Computed values

## amorphous SiO2 with 4.1 OH per nm² after the reaction O-H* + CoCp(CO)2 → O-Co(CO)2* + CpH, reaction Co(CO)2* + H2 → Co(CO)(H2)* + CO, 1.45 nm² periodic slab model
ωB97M-V//r2SCAN+rVV10 results
remark: not checked against measurements; one patch of a glass that a learned potential made; the precursor's own reaction is doubtful; the slab has a lower form
energy change of reaction from isolated reactants to adsorbed products: 0.67 eV
overall energy change of reaction from isolated reactants to isolated products: 0.91 eV
ΔE_des (gaseous product): 0.24 eV

## amorphous HfO2 with 6.7 OH per nm², reaction [C4H9S]* + Y(MeCp)3 → MeCp* + [C4H9S]Y(MeCp)2 (Y(MeCp)3 = tris(methylcyclopentadienyl)yttrium) at a full inhibitor layer of butanethiol (bound by BuSH + OH* → C4H9S* + H2O; 3.3 per nm²), less one molecule per cell,, 1.19 nm² cell
rev-vdW-DF2//r2SCAN+rVV10 results
remark: not checked against measurements; one patch of a glass that a learned potential made; the separated products may be too high
overall energy change of reaction from isolated reactants to isolated products: 1.78 eV

## NH-covered TiN(111) with one group on every site that the next nitrogen layer would occupy, reaction N-H* + RuCp2 → N-Ru(C5H5)* + CpH (RuCp2 = bis(cyclopentadienyl)ruthenium), 0.93 nm² supercell, gas pressure 10 Pa
transition-state theory on rev-vdW-DF2//r2SCAN+rVV10 results
remark: this method missed its lab check on sticking probabilities
kB T² d ln k/dT for the reaction from the adsorbed state at 250 °C: 2.94 eV
log10 of the forward rate constant from the adsorbed state (s⁻¹) at 250 °C: -14.7
log kb (base 10, backward reaction, s⁻¹) at 250 °C: 7.3
log10 γ (γ = reaction probability per collision) at 250 °C: -27.1

## bare TaN(100) (cubic, distorted), MoCl5 adsorbed on a full inhibitor layer of 3-hexyne (bound by hexyne → C6H9* + ½ H2; 3.2 per nm²), 1.54 nm² periodic slab model
r2SCAN+rVV10 results
remark: not checked against measurements; the adsorbed precursor is ionized, so this holds only at about one per cell; the ideal slab's distortion is peculiar to this cell
adsorption energy of the intact molecule, negative when bound: -1.81 eV

## hydroxylated monoclinic ZrO2(-111) with 4.5 bridging OH nm⁻², reaction Ru(acac)3 → Ru(acac)2* + acac* (Ru(acac)3 = tris(acetylacetonato)ruthenium), 1.33 nm² periodic slab model
r2SCAN+rVV10 results
remark: not checked against measurements
energy change of reaction from isolated reactants to adsorbed products: -1.96 eV

## Si(100)-(2×1), with one NH2 and one H on each dimer, and every NH2 on the same side of the row, reaction Si-H* + MoCl5 → Si-Cl* + MoHCl4 at a full inhibitor layer of butanethiol (bound by BuSH + NH2* → C4H9S* + NH3; 3.4 per nm²), less one molecule per cell,, 1.18 nm² cell
optB88-vdW//r2SCAN+rVV10 results
remark: not checked against measurements; an electron may have moved between the precursor and the surface
TS energy relative to separated reactants: -0.41 eV
activation energy Ea referenced to the adsorbed state: 0.98 eV
shift of the transition-state energy by the inhibitor, inhibited less uninhibited surface, each at its best site: 0.30 eV

## bare Ru(0001), reaction [CH3O3S]* + HfCl4 → Cl* + [CH3O3S]HfCl3* at a full inhibitor layer of methanesulfonic acid (bound by MeSO3H → CH3SO3* + ½ H2; 5.7 per nm²), 1.57 nm² cell, gas at 10 Pa
transition-state theory on optB88-vdW//r2SCAN+rVV10 results
remark: not checked against measurements; from a constrained structure, not a true saddle; the top may be a constrained point on the way into the layer; with estimated vibrations
log10(forward TOF / s⁻¹) at 250 °C, without the back reaction: -1.5

## bare tetragonal W2N(001), of the β-Mo2N type, tricarbonyl(trimethylenemethane)ruthenium adsorbed, 1.46 nm² cell
r2SCAN+rVV10 results
remark: the adsorbed molecule has a nearly broken bond; the slab has a lower form
difference in cell dipole moment, after minus before adsorption (positive if its positive end points outward): -0.32 e Å
work-function shift on adsorption: 0.38 eV
ΔE_ZPE of adsorption: -0.15 eV
harmonic adsorption entropy at 250 °C and 1 bar: -248 J/(mol K)

## clean (110) facet of Mo, Mo(CO)6 adsorbed on a full inhibitor layer of iodoethane (bound by EtI → C2H5* + I*; 2.6 per nm²), less one molecule per cell,, 1.54 nm² periodic slab model
rev-vdW-DF2//r2SCAN+rVV10 results
remark: not checked against measurements; it binds more strongly between the inhibitors
adsorption energy of the intact molecule, negative when bound: -0.53 eV

## amorphous TiO2 with 4.1 OH per nm², carrying the product of O-H* + Ru(acac)3 → O-Ru(acac)2* + Hacac, H2 adsorbed, 1.46 nm² supercell, gas pressure 10 Pa
transition-state theory on optB88-vdW//r2SCAN+rVV10 results
remark: not checked against measurements; one patch of a glass that a learned potential made; the precursor's own reaction is doubtful
log10 θeq of the intact molecule at 250 °C, neglecting reactions: -8.4

## clean (110) facet of W, trimethylaluminium adsorbed on a full inhibitor layer of butanethiol (bound by BuSH → C4H9S* + ½ H2; 6.1 per nm²), 1.48 nm² periodic slab model
rev-vdW-DF2//r2SCAN+rVV10 results
remark: not checked against measurements
adsorption energy of the intact molecule, negative when bound: -0.28 eV

## amorphous WO3 with 4.1 OH per nm² (a model of tungsten's native oxide), carrying the product of O-H* + Ru(acac)2(CO)2 → O-Ru(acac)(CO)2* + Hacac, reaction Ru(acac)(CO)2* + H2 → RuH(CO)2* + Hacac, 1.46 nm² periodic slab model
ωB97M-V//r2SCAN+rVV10 results
remark: not checked against measurements; one patch of a glass that a learned potential made; the precursor's own reaction is doubtful
energy change of reaction from isolated reactants to adsorbed products: -0.12 eV
overall energy change of reaction from isolated reactants to isolated products: 0.64 eV
ΔE_des (gaseous product): 0.76 eV